Crystal & Symmetry & System & Functional & Remark & Result \\
\hline
V2NbGa2 & P4/mbm & - & PET-MAD-S 1.6 (machine-learned potential) & - & V/N 15 Å^3/atom \\
6H-Ba$_{4}$Ta$_{2}$O$_{9}$ & No. 176 & Hf$_{\mathrm{Ba}}$ center (site 2 of 3), 1 out of 8 & HSE06 hybrid DFT & doubtful: the moment doesn't fit the electron count, so bands are partly filled on this k-mesh & computed largest spacing between adjacent energy levels near the Fermi level 4.072 eV; computed energy separation between the highest filled and lowest empty states 0.000 eV; total magnetization of the cell 1.5 μB; largest local magnetic moment (spin contribution) 0.370 μB \\
HfAuAl(10-10) surface & No. 189 & t$_{film}$ = 11.7 Å & r2SCAN meta-GGA & - & N(E) within ~0.2 eV of E$_{F}$ 0.573 states/eV per atom \\
Mg$_{4}$HfZrFe$_{2}$Rh$_{8}$ & No. 139 & - & SevenNet-l3i5 (machine-learned potential) & - & formation energy per atom -0.6 eV/atom \\
Mg$_{3}$Gd(110) surface & No. 225 & t$_{film}$ = 7.7 Å & optB86b-vdW+U+SOC & not the ground state; doubtful & N(E) within ~0.2 eV of E$_{F}$ 0.828 states/eV per atom \\
Ba$_{2}$CaReO$_{6}$ & No. 87 & Tc$_{\mathrm{Re}}$ center, 1 out of 4 & r2SCAN meta-GGA & doubtful & N(E) within ~0.4 eV of E$_{F}$ 0.461 states/eV per atom \\
PbCd$_{3}$S$_{4}$ & No. 8 & - & HISS+SOC & - & computed bandgap energy 2.3 eV \\
Ir2Ni3Cu3Al8 & P4mm & Li substituting for Cu (next to 8 Al, 1 Cu and 5 Ir), 1 in 6 & optPBE-vdW & - & N(E) within ~0.4 eV of E$_{F}$ 0.334 states/eV per atom \\
ordered Sn$_{0.4}$Ge$_{0.6}$ & No. 12 & neutral V$_{\mathrm{Ge}}$ center (site 3 of 3), in the germanium-rich limit, using a cell of 30 atoms & r2SCAN meta-GGA & - & formation enthalpy 1.7 eV \\
Si$_{5}$CGe$_{4}$(010) surface & No. 8 & t$_{film}$ = 3.7 Å & DFT (PBEsol) & - & ionization potential (IP) 5.1 eV \\
CsPb$_{2}$F$_{5}$(100) surface & No. 139 & t$_{film}$ = 7.1 Å & HSE06 hybrid DFT & doubtful: the cell's symmetry or starting geometry may have kept it from a lower structure & computed bandgap energy 3.4 eV \\
Pt$_{3}$CuAl$_{2}$ & No. 123 & Ag$_{\mathrm{Cu}}$ center, 1 out of 4 & DFT-LDA & - & N(E) within ~0.4 eV of E$_{F}$ 0.311 states/eV per atom \\
LaZnIn & C2/m & - & r²SCAN+D3(BJ) & - & N(E) within ~0.4 eV of E$_{F}$ 0.574 states/eV per atom \\
SrMn$_{2}$F$_{6}$ & No. 12 & - & r²SCAN+rVV10 & not the ground state; doubtful & hole effective mass m$_{h}$* harmonically averaged over directions 8.277 m_0 \\
Ru$_{2}$RhCo$_{2}$Al$_{5}$ & No. 1 & Ni$_{\mathrm{Co}}$ center (14-fold site), 1 out of 6 & r2SCAN meta-GGA & - & ΔE$_{sub}$ -0.5 eV \\
CsKPdH$_{2}$ & No. 107 & - & HSE06 hybrid DFT & - & computed largest spacing between adjacent energy levels near the Fermi level 1.702 eV; computed energy separation between the highest filled and lowest empty states 1.702 eV \\
Ca$_{5}$AuZn$_{4}$ & No. 123 & neutral V$_{\mathrm{Zn}}$ center (site 1 of 2), 40 atoms per supercell, pure elements as reference & DFT-LDA & doubtful: it includes the strain energy of another functional's geometry & formation enthalpy 0.7 eV \\
BeZn$_{3}$Se$_{4}$ & No. 121 & - & DFT (PBEsol) & - & V/N 21 Å^3/atom \\
ordered Sn$_{0.375}$Ge$_{0.3125}$Si$_{0.3125}$ & No. 156 & Ga$_{\mathrm{Ge}}$ center (site 3 of 5), 1 out of 15 & DFT (PBEsol) & - & computed energy separation between the highest filled and lowest empty states 0.000 eV \\
Co$_{3}$Ni$_{4}$Al$_{7}$ & No. 99 & - & PET-OMat-S (machine-learned potential) & - & bulk elastic modulus 164 GPa \\
tetragonal perovskite SnTiO$_{3}$ & No. 99 & - & r2SCAN meta-GGA & - & optical absorption threshold at 10 per micron 2.651 eV; reflectance at 589 nm 22.60 %; index of refraction n for 589 nm light 2.812; optical extinction coefficient at a wavelength of 589 nm 0.000; index of refraction n for 193 nm light 2.704; optical extinction coefficient at a wavelength of 193 nm 1.571 \\
Ge$_{2}$Si & No. 5 & B$_{\mathrm{Si}}$ center (next to 2 Ge and 2 Si), 1 out of 16 & HSE06 hybrid DFT & - & computed largest spacing between adjacent energy levels near the Fermi level 1.212 eV; computed energy separation between the highest filled and lowest empty states 0.000 eV \\
Cs$_{2}$Sr$_{2}$AsBi & No. 99 & Ge$_{\mathrm{Bi}}$ center, 1 out of 4 & vdW-DF-cx & - & total magnetization of the cell 1 μB; largest local magnetic moment (spin contribution) 0.515 μB \\
Ni5Ga2Si & I4/mmm & (100) surface, 7.3 Å film & r2SCAN meta-GGA & - & N(E) within ~0.2 eV of E$_{F}$ 0.702 states/eV per atom \\